Simulation summary

[DFT (PBEsol)] CaAu2Se4 (space group I41/a) (remark: doubtful: the gap is so narrow that the bands may be inverted): harmonic mean of the directional hole effective masses = 0.864 m_e
[DFT (PBEsol)] ordered Ge0.5Si0.5O2 (space group Cc, monoclinic), +0.8% (001) biaxial strain (remark: doubtful): harmonic mean of the directional hole effective masses = 3.487 m_e